DFT results

formula; space group; theory; remark; ΔHf [eV atom⁻¹]
CoPdRu; P3m1; PET-OMat-S (machine-learned potential); -; 0.10
Zn2TlKAs2; P-3m1; HSE06; doubtful: it includes the strain energy of another functional's geometry; -0.35